{"compound": "Ti3Mn8Ga", "space_group": "Cm", "method": "r2SCAN", "d ln M/d ln V": 1.96, "B [GPa]": 70.9}
{"compound": "Na2Cr2TaSe6", "space_group": "C2/m", "method": "r2SCAN", "Cr atomic magnetic moment μ(Cr) [Bohr magnetons]": 3.03, "Ta atomic magnetic moment μ(Ta) [Bohr magnetons]": 0.54}
{"compound": "La2IrAu3Ge4", "space_group": "P4mm", "method": "r2SCAN", "ε2 at 0.5 eV excluding the intraband (Drude) term": 66, "ε2 at 0.75 eV excluding the intraband (Drude) term": 42, "ε2 at 1 eV excluding the intraband (Drude) term": 21, "ε2 at 1.25 eV excluding the intraband (Drude) term": 18, "ε2 at 1.5 eV excluding the intraband (Drude) term": 19, "ε2 at 2 eV excluding the intraband (Drude) term": 14}
{"compound": "AgInHfS3", "space_group": "Cmcm", "method": "r2SCAN shifted to the HSE06 gap", "long-wavelength limit of the optical refractive index n∞": 3.20, "high-frequency relative permittivity": 10.2, "RI at 589 nm": 3.56, "long-wavelength birefringence": 0.533, "Δn at 589 nm": 0.564, "absorption threshold for vertical transitions at α = 1 μm⁻¹ [eV]": 1.37}
{"compound": "Li2UZrO6", "space_group": "R3", "method": "r2SCAN", "r2SCAN Eg w/o SOC [eV]": 2.32}
{"compound": "V2W3", "space_group": "P-1", "method": "r2SCAN", "ε′(633 nm)": -1.1, "ε″(633 nm)": 24}
{"compound": "Rb3Cu2Cl7", "space_group": "Ccce", "method": "r2SCAN+rVV10 shifted to the HSE06 gap", "theoretical optical absorption onset relative to Eg [eV]": 0.06, "absorption threshold for vertical transitions at α = 10 μm⁻¹ [eV]": 2.75, "α at 589 nm (direct transitions only) [per μm]": 0.00, "ideal PCE at 0.5 μm absorber thickness (direct transitions only) [%]": 12.7}
{"compound": "Ca2Ag", "space_group": "Pnma", "method": "r2SCAN", "daylight transmittance of a 10 nm film [%]": 57, "energy width ΔE of the hyperbolic window [eV]": 0.00, "mean interband ε″ (800–2500 nm)": 29}
{"compound": "SrNiGa2", "space_group": "Cmcm", "method": "r2SCAN", "remark": "metallic, and in good metals electrons carry most of the heat", "Pugh ratio (K/G)": 1.80, "longitudinal speed of sound [km s⁻¹]": 4.30, "transverse acoustic velocity [km s⁻¹]": 2.43, "average acoustic velocity [km s⁻¹]": 2.70, "Debye characteristic temperature [K]": 296, "minimum lattice thermal conductivity κ_min [W/(m K)]": 0.69}
{"compound": "Sr2PaVS6", "space_group": "P21/c", "method": "r2SCAN shifted to the HSE06 gap", "n(589 nm) at 4° from c": 2.44, "refractive index at 589 nm nearly normal to the bc plane": 2.68, "nb(589 nm)": 2.72}
{"compound": "YMg30MnO32", "space_group": "P4/mmm", "method": "r2SCAN+U", "Mn atomic magnetic moment μ(Mn) [Bohr magnetons]": 3.90}
{"compound": "Sc2Mg3Ag", "space_group": "Pmm2", "method": "r2SCAN", "mean Bader effective charge QB of Sc [e]": 1.01, "mean Bader effective charge QB of Ag [e]": -2.41}